erbium copper oxide ErCuO$_3$ (space group R$\bar{3}$c)
functional: HSE06
remark: not the ground state
magnetic moment per atom: 0.64 μB per atom

hafnium vanadium tin sulfide HfV$_2$SnS$_8$ (space group P2/m)
functional: LDA
magnetic moment per atom: 0.14 μB per atom

Fe$_2$Co$_5$Ni intermetallic (space group I4/mmm), uniaxial [001] strain of -3%
functional: LDA
magnetic moment per atom: 1.52 μB per atom

O (space group P41212), at 2 GPa
functional: LDA
magnetic moment per atom: 0.96 μB per atom

neptunium rhodium germanide NpRh$_2$Ge$_2$ (space group I4/mmm), uniaxial [001] strain of +1.5%
functional: LDA
magnetic moment per atom: 0.81 μB per atom

InGaCrAlO$_6$ (space group R3), spiral order, spins rotating in 120° steps
functional: HISS
magnetic moment per atom: 0.00 μB per atom

manganese iridium phosphide MnIrP (space group P$\bar{6}$2m)
functional: HSE12s
magnetic moment per atom: 1.49 μB per atom

yttrium iridium sulfide Y$_6$IrS$_{12}$ (space group R$\bar{3}$)
functional: PBEsol
magnetic moment per atom: 0.04 μB per atom